DFT results

compound & space group & theory & net magnetic moment μ [μB/atom] \\
\hline
GaAs & - & r²SCAN & 0.00 \\
Ga$_{15}$SbN$_{16}$ & P3m1, trigonal & r²SCANh & 0.00 \\
MgOs$_3$B$_4$ & Cmcm, orthorhombic & r²SCAN+rVV10 & 0.00 \\
LiSc$_2$Tc & Fm$\bar{3}$m, cubic & r²SCAN & 0.00 \\
ScAu4 & I4/m & r²SCAN & 0.00 \\
ScGa$_{15}$N$_{16}$ & P3m1, trigonal & r²SCANh & 0.00 \\
Ce$_2$SbTe & P4/mmm, tetragonal & r²SCAN+rVV10 & 0.57 \\